Calculated properties

Q: What does r²SCAN give for SrPtCuZn [R3m]?
A: The ρ(300 K) is 13.1 micro-ohm cm.

Q: What does SevenNet-0 (machine-learned potential) give for BaCuGe3 [I4mm]?
A: The single-crystal elastic constant C44 is 12.42 GPa, the max. Γ phonon freq. (computed cell) is 153.3 cm-1, the Voigt-Reuss-Hill Poisson ratio ν$_{VRH}$ is 0.383, the aggregate compressional wave velocity V$_P$ is 3.265 km s⁻¹, the v$_t$ (polycrystal) is 1.422 km s⁻¹ and the θ$_D$ from elastic constants is 171.3 K.

Q: What does r²SCAN give for hexagonal SrCu$_2$ [No. 191]?
A: The D(E) averaged from about 0.2 eV below to about 0.2 eV above E$_F$ is 0.378 states/eV per atom, the ⟨v$_F$⟩ is 7.265 10⁵ m/s, the direction-averaged ω$_p$ is 5.266 eV, the unscreened plasma energy in the basal plane is 5.655 eV, the ħω_p,c is 4.386 eV and the direction-averaged ρλ is 14.33 10⁻¹⁶ Ω m².

Q: What does HSE06 give for tetragonal HfVAl$_2$ [No. 139]?
A: The computed E$_{gap}$ is 0.00 eV.

Q: What does HISS give for orthorhombic Li$_6$ZrSn [No. 38]?
A: The computed E$_{gap}$ is 0.00 eV.

Task: estimate the r2SCAN+D3(BJ) result for Te2Se [R3m] (-3% biaxial strain in the (0001) plane).
Answer: cell length a 3.941 Å, cell parameter along the c axis 19.84 Å, ρ$_{calc}$ 6.237 g/cm^3, average nearest-neighbor distance 2.872 Å, shortest Te–neighbor distance in the first coordination shell 2.818 Å and d$_{max}$ from Te to its first coordination shell 2.980 Å

Task: estimate the PBEsol result for hexagonal NaAgLiSb [No. 186] (+1% biaxial strain in the (0001) plane).
Answer: lowest zone-center optical phonon frequency (negative if imaginary) 35.75 cm-1

Task: estimate the PET-MAD-S 1.6 (machine-learned potential) result for ScRhPt₂ [P4/mmm, no. 123].
Answer: G$_H$ 90.85 GPa, Hill-averaged Young's modulus 233.8 GPa, single-crystal elastic constant C11 267.9 GPa, single-crystal elastic constant C12 128.0 GPa, single-crystal elastic constant C13 147.1 GPa and single-crystal elastic constant C33 267.2 GPa

Q: What does B3PW91 give for hexagonal BaPdO$_3$ [No. 182] (on the lattice of CaPdO3)?
A: The computed minimum direct band gap is 3.887 eV.

Task: estimate the HSE06 result for tetragonal Sc$_3$In$_2$Al [No. 123].
Answer: computed E$_{gap}$ 0.00 eV

Q: What does WC give for cubic Y$_3$InN [No. 221] (+0.75% biaxial strain in the (001) plane)?
A: The D(E) averaged from about 0.2 eV below to about 0.2 eV above E$_F$ is 0.403 states/eV per atom.

Task: estimate the r²SCAN result for orthorhombic V$_3$NbC$_2$N$_2$ [No. 25].
Answer: ρ$_{calc}$ 6.513 g/cm^3, average nearest-neighbor distance 2.106 Å, cell length a 2.703 Å, unit-cell edge length b 2.850 Å, cell parameter along the c axis 9.856 Å and average V-site bond length (6 nearest neighbors) 2.107 Å